Computed values

crystal; space group; theory; result
ScTi2O5; Cc; r2SCAN+U; "density of states effective mass for electrons 7.9 m0; effective conduction band density of states (300 K) 5.6e+20 cm^-3; E(next same-spin CB) − E(lowest CB) 0.02 eV; absolute energy difference between the majority- and minority-spin conduction band edges 0.10 eV; hole eff. mass 5.9 m0; hole density-of-states effective mass 3.1 m0"
RbInAl2Cl8; #148; r2SCAN+rVV10; "density of states effective mass for electrons 0.73 m0; effective conduction band density of states (300 K) 1.6e+19 cm^-3; gap to the next-higher conduction band 0.66 eV; hole eff. mass 11 m0; hole density-of-states effective mass 17 m0; hole effective density of states (Nv) at 300 K 1.8e+21 cm^-3"
Sr2PuNbO6; C2/m; r2SCAN meta-GGA; "density of states effective mass for electrons 0.78 m0; effective conduction band density of states (300 K) 1.7e+19 cm^-3; E(next same-spin CB) − E(lowest CB) 0.23 eV; absolute energy difference between the majority- and minority-spin conduction band edges 0.33 eV; hole eff. mass 9.1 m0; hole density-of-states effective mass 7.0 m0"
sodium yttrium oxide (NaYO2); #166; r2SCAN meta-GGA; "density of states effective mass for electrons 2.2 m0; effective conduction band density of states (300 K) 8.1e+19 cm^-3; gap to the next-higher conduction band 1.63 eV; hole eff. mass 3.2 m0; hole density-of-states effective mass 13 m0; hole effective density of states (Nv) at 300 K 1.1e+21 cm^-3"
V4O9; #12; r2SCAN+U; "density of states effective mass for electrons 3.7 m0; effective conduction band density of states (300 K) 1.8e+20 cm^-3; E(next same-spin CB) − E(lowest CB) 0.00 eV; absolute energy difference between the majority- and minority-spin conduction band edges 0.02 eV; hole eff. mass 8.7 m0; hole density-of-states effective mass 5.0 m0"
LiTbTe2; #164; r2SCAN+rVV10; "density of states effective mass for electrons 1.4 m0; effective conduction band density of states (300 K) 4e+19 cm^-3; gap to the next-higher conduction band 2.48 eV; hole eff. mass 0.43 m0; hole density-of-states effective mass 1.3 m0; hole effective density of states (Nv) at 300 K 3.8e+19 cm^-3"
Na2Cr2TiSe6; C2/m; r2SCAN meta-GGA; "density of states effective mass for electrons 4.0 m0; effective conduction band density of states (300 K) 2e+20 cm^-3; E(next same-spin CB) − E(lowest CB) 0.01 eV; absolute energy difference between the majority- and minority-spin conduction band edges 0.06 eV; hole eff. mass 0.94 m0; hole density-of-states effective mass 1.4 m0"
K3BiS3; #198; r2SCAN+rVV10; "density of states effective mass for electrons 7.9 m0; effective conduction band density of states (300 K) 5.6e+20 cm^-3; gap to the next-higher conduction band 0.00 eV; hole eff. mass 9.3 m0; hole density-of-states effective mass 17 m0; hole effective density of states (Nv) at 300 K 1.8e+21 cm^-3"